IrRhZnGa in F-43m by PBEsol+DMFT => largest lasting moment of a d shell in the paramagnet 0.042 μB, largest instantaneous moment of a d shell 1.129 μB, mass enhancement of the quasiparticles 1.050
Fe2BiSbO8 in Immm, +2.4% uniaxial strain along [100] by PBEsol+DMFT => largest lasting moment of a d shell in the paramagnet 4.704 μB, largest instantaneous moment of a d shell 4.732 μB
Pb<sub>2</sub>Fe<sub>2</sub>OS<sub>2</sub>F<sub>2</sub> in I4/mmm, under an applied pressure of 4 GPa by PBEsol+DMFT => largest lasting moment of a d shell in the paramagnet 3.759 μB, largest instantaneous moment of a d shell 3.795 μB
K2NiCl4 in P4/mmm by PBEsol+DMFT => largest lasting moment of a d shell in the paramagnet 1.833 μB, largest instantaneous moment of a d shell 1.877 μB
Sc<sub>3</sub>Ru<sub>3</sub>BP<sub>2</sub> in P-62m by PBEsol+DMFT => largest lasting moment of a d shell in the paramagnet 0.033 μB, largest instantaneous moment of a d shell 1.472 μB, mass enhancement of the quasiparticles 1.093
Ni2AuSn2 in P3m1 by PBEsol+DMFT => largest lasting moment of a d shell in the paramagnet 0.063 μB, largest instantaneous moment of a d shell 0.958 μB, mass enhancement of the quasiparticles 1.222
ScCo<sub>2</sub>Al in Fm-3m, at the lattice parameters of ScCo<sub>2</sub>Sn by PBEsol+DMFT => largest lasting moment of a d shell in the paramagnet 0.123 μB, largest instantaneous moment of a d shell 1.422 μB, mass enhancement of the quasiparticles 1.409
W2Ru in P4/mmm by PBEsol+DMFT => largest lasting moment of a d shell in the paramagnet 0.213 μB, largest instantaneous moment of a d shell 1.548 μB, mass enhancement of the quasiparticles 1.128
NbW<sub>2</sub>CN<sub>2</sub> in Amm2 by PBEsol+DMFT => largest lasting moment of a d shell in the paramagnet 0.027 μB, largest instantaneous moment of a d shell 1.631 μB, mass enhancement of the quasiparticles 1.014
CsLiPdF<sub>6</sub> in P312 by PBEsol+DMFT => largest lasting moment of a d shell in the paramagnet 0.006 μB, largest instantaneous moment of a d shell 1.004 μB
HfTiGe<sub>2</sub>O<sub>8</sub> in I-4, under an applied pressure of 8 GPa by PBEsol+DMFT => largest lasting moment of a d shell in the paramagnet 0.047 μB, largest instantaneous moment of a d shell 1.153 μB
LiMgRhH6 in F-43m by PBEsol+DMFT => largest lasting moment of a d shell in the paramagnet 0.023 μB, largest instantaneous moment of a d shell 1.051 μB
TaNb in Fd-3m by PBEsol+DMFT => largest lasting moment of a d shell in the paramagnet 0.133 μB, largest instantaneous moment of a d shell 1.736 μB, mass enhancement of the quasiparticles 1.058
IrCoSi<sub>2</sub> in Pmn2<sub>1</sub> by PBEsol+DMFT => largest lasting moment of a d shell in the paramagnet 0.138 μB, largest instantaneous moment of a d shell 1.341 μB, mass enhancement of the quasiparticles 1.179
Au<sub>2</sub>AgNiIn<sub>2</sub> in C2, biaxial ε<sub>∥</sub> = +3%, (010) plane by PBEsol+DMFT => largest lasting moment of a d shell in the paramagnet 0.118 μB, largest instantaneous moment of a d shell 0.981 μB, mass enhancement of the quasiparticles 1.310
Heusler VRu<sub>2</sub>Si, under an applied pressure of 7.5 GPa by PBEsol+DMFT (remark: not the ground state) => largest lasting moment of a d shell in the paramagnet 0.670 μB, largest instantaneous moment of a d shell 1.895 μB, mass enhancement of the quasiparticles 1.640
CV2 in P-3m1, -2.4% uniaxial strain along [11-20] by PBEsol+DMFT => largest lasting moment of a d shell in the paramagnet 0.065 μB, largest instantaneous moment of a d shell 1.767 μB, mass enhancement of the quasiparticles 1.196
Ti<sub>2</sub>C in P-3m1 by PBEsol+DMFT => largest lasting moment of a d shell in the paramagnet 0.088 μB, largest instantaneous moment of a d shell 1.560 μB, mass enhancement of the quasiparticles 1.131
CoCu4 in C2/m by PBEsol+DMFT => largest lasting moment of a d shell in the paramagnet 0.917 μB, largest instantaneous moment of a d shell 1.623 μB, mass enhancement of the quasiparticles 2.390
CdV<sub>2</sub>Te<sub>4</sub> in C2/m, at the lattice parameters of MgV<sub>2</sub>Te<sub>4</sub> by PBEsol+DMFT => largest lasting moment of a d shell in the paramagnet 2.289 μB, largest instantaneous moment of a d shell 2.723 μB
Ti2WIn in P4/mmm, +2% uniaxial strain along [110] by PBEsol+DMFT => largest lasting moment of a d shell in the paramagnet 0.084 μB, largest instantaneous moment of a d shell 1.613 μB, mass enhancement of the quasiparticles 1.115
RuZn<sub>2</sub>Ga in P6<sub>3</sub>/mmc by PBEsol+DMFT => largest lasting moment of a d shell in the paramagnet 0.068 μB, largest instantaneous moment of a d shell 1.359 μB, mass enhancement of the quasiparticles 1.091
VAu in P4/nmm, at the lattice parameters of TiAu by PBEsol+DMFT => largest lasting moment of a d shell in the paramagnet 0.991 μB, largest instantaneous moment of a d shell 2.190 μB, mass enhancement of the quasiparticles 2.063
Co<sub>4</sub>Al<sub>3</sub>Ge in P4/mmm, -3% (001) biaxial strain, out-of-plane dimension fixed by PBEsol+DMFT => largest lasting moment of a d shell in the paramagnet 0.252 μB, largest instantaneous moment of a d shell 1.321 μB, mass enhancement of the quasiparticles 1.482